Simulation summary

a bilayer of GaSe-type GaInSe2 (Se-Ga-In-Se from the bottom) sliding from AbbA BccB to AbbA CaaC stacking (sites lettered from the bottom, anions in capitals) was studied in r2SCAN+rVV10 (remark: not checked against measurements), where its magnitude of the electrostatic potential step across a lone GaSe-type GaInSe2 layer on this lattice equals 0.255 V, its change in the electrostatic potential rise from the vacuum below to the vacuum above equals 21.6 mV, its switchable 2D polarization (half the absolute change in out-of-plane dipole moment per unit area) equals 0.095 pC/m, its interlayer binding energy (in AbbA BccB stacking) equals 14.91 meV/Å², its sliding barrier (out of AbbA BccB stacking) equals 17.35 meV per unit cell and its sliding barrier per area (out of AbbA BccB stacking) equals 1.336 meV/Å².